Simulation summary

pyrochlore Ta2Cd2O7, (110)-oriented surface by r2SCAN meta-GGA -> surface energy σ 1.27 J m⁻²
BiLaCaO2F4 (I4mm, tetragonal) by PBE0 -> calculated direct band gap 5.97 eV, D_calc 6.05 g/cm³, decomposition energy (negative if stable) 26 meV per atom
Sc5Si6 (Cmmm, orthorhombic) by r2SCAN meta-GGA -> heat of formation -0.76 eV/atom
Fe2SiO4 (R-3, rhombohedral) by r2SCAN+U -> D_calc 3.69 g/cm³, decomposition energy (negative if stable) 29 meV per atom; vs measured: Fe2SiO4 (fayalite, orthorhombic, Pnma): density = 4.3 g/cm³
W3Ta (Immm, orthorhombic) by r2SCAN meta-GGA -> volume per atom 16.3 Å³/atom
CuKO2 (Pnma, orthorhombic) by r2SCAN+U -> shear modulus 15 GPa, Young's modulus (Y) 39 GPa
B2 CoFe, (211)-oriented surface by r2SCAN+rVV10 -> work function φ 4.29 eV
B2SO6 (P21/c) by r2SCAN+rVV10 -> net spin moment 0.00 Bohr magnetons per atom